Simulation summary

AgCaSeCl (R3̄m) by r²SCAN+D3(BJ) => hole conductivity effective mass (directional harmonic mean) 0.800 mₑ
magnesium zinc sulfide (Mg₃Zn₄S₇) (R3m) by r²SCAN+D3(BJ) => hole conductivity effective mass (directional harmonic mean) 0.629 mₑ